DFT results

## C2H5ClCuO4 (P21/c, #14)
r²SCAN+rVV10 results
electron effective mass: 14.00 m_e

## C15H11ClO2 (P21, #4)
r²SCAN+rVV10 results
electron mass (along a): 2.3 m_e
electron mass (along b): 4.2 m_e

## K2SrZn2O4 (C2/m, #12)
DFT (r2SCAN) results
mean Bader basin volume (K): 20.8 Å³
mean Bader basin volume (Sr): 16.4 Å³
mean Bader basin volume (Zn): 13.3 Å³
mean Bader basin volume (O): 16.7 Å³

## Sc2Pt4SnSi (Amm2), 119Sn Mössbauer spectrum
DFT (r2SCAN) results
isomer shift against CaSnO3 or SnO2 (Sn): 1.58 mm/s
quadrupole splitting (Sn): -1.06 mm/s
field gradient Vzz (Sn): 12.5 ×10²¹ V/m²
field gradient's asymmetry (Sn): 0.37